Q: What does B2GP-PLYP-D3(BJ)//ωB97X-D3(BJ) give for dissociative electron capture by Sb(NCO)3 in the gas phase giving Sb(NCO)2 + NCO⁻ (remark: not checked against measurements)?
A: The thermodynamic threshold (T = 0 K) is -0.09 eV.

Q: What does r2SCAN-D4//ωB97X-D3(BJ) give for the gas-phase dissociative ionization e⁻ + Mo(acac)3 → Mo(acac)2 + acac⁺ (rearranged) + 2 e⁻ (acac: acetylacetonato) (remark: not checked against measurements)?
A: The thermodynamic threshold (T = 0 K) is 12.54 eV.

Task: estimate the B2GP-PLYP-D3(BJ)//ωB97X-D3(BJ) result for the gas-phase dissociative electron attachment e⁻ + Nb(SiMe3)Cl4 → NbCl4⁻ + SiMe3 (remark: not checked against measurements).
Answer: thermodynamic threshold (T = 0 K) -0.70 eV

Q: What does B2GP-PLYP-D3(BJ)//ωB97X-D3(BJ) give for the gas-phase ion-pair formation e⁻ + TeMe(NHtBu) → TeMe⁻ + NHtBu⁺ (rearranged) + e⁻ (remark: not checked against measurements)?
A: The thermodynamic threshold (T = 0 K) is 5.35 eV.

Q: What does ωB97M-V//ωB97X-D3(BJ) give for the gas-phase dissociative ionization e⁻ + YCl2(NMe2) → YCl2 + NMe2⁺ (rearranged) + 2 e⁻ (remark: not checked against measurements)?
A: The thermodynamic threshold (T = 0 K) is 9.56 eV.

Q: What does r2SCAN-D4//ωB97X-D3(BJ) give for the gas-phase ion-pair formation e⁻ + WOCl4(py) → WOCl4⁻ + pyridine⁺ + e⁻ (py: pyridine) (remark: not checked against measurements)?
A: The thermodynamic threshold (T = 0 K) is 6.43 eV.

Task: estimate the CCSD(T)//ωB97X-D3(BJ) result for the gas-phase dissociative ionization e⁻ + AlMe(NMe2)2 → AlMe(NMe2) + NMe2⁺ (rearranged) + 2 e⁻ (remark: not checked against measurements).
Answer: thermodynamic threshold (T = 0 K) 9.72 eV

Q: What does PBE0-D3(BJ)//ωB97X-D3(BJ) give for the gas-phase dissociative electron attachment e⁻ + TaCl3(OiPr)2 → TaCl3(OiPr) + OiPr⁻ (remark: not checked against measurements)?
A: The thermodynamic threshold (T = 0 K) is 2.58 eV.

Q: What does B2GP-PLYP-D3(BJ)//ωB97X-D3(BJ) give for the gas-phase dissociative ionization e⁻ + Mo(NCMe)2 → Mo(NCMe)⁺ (rearranged) + MeCN + 2 e⁻ (NCMe: acetonitrile) (remark: not checked against measurements)?
A: The thermodynamic threshold (T = 0 K) is 7.46 eV.

Q: What does B2GP-PLYP-D3(BJ)//ωB97X-D3(BJ) give for the gas-phase dissociative electron attachment e⁻ + Sc(NH2)(OEt)2 → Sc(NH2)(OEt)⁻ + OEt (remark: not checked against measurements; a structure keeps a stray imaginary mode)?
A: The thermodynamic threshold (T = 0 K) is 4.43 eV.

Q: What does r2SCAN-D4//ωB97X-D3(BJ) give for the gas-phase dissociative ionization e⁻ + Cu(NMe2)2 → Cu(NMe2) + NMe2⁺ (rearranged) + 2 e⁻ (remark: not checked against measurements)?
A: The thermodynamic threshold (T = 0 K) is 9.00 eV.

Q: What does B2GP-PLYP-D3(BJ)//ωB97X-D3(BJ) give for the gas-phase dissociative electron attachment e⁻ + Co(CO)(NO)(thf) → Co(CO)(thf)⁻ (as loosely held pieces) + NO (thf: tetrahydrofuran) (remark: not checked against measurements; the double hybrid and the other functionals disagree)?
A: The thermodynamic threshold (T = 0 K) is 1.27 eV.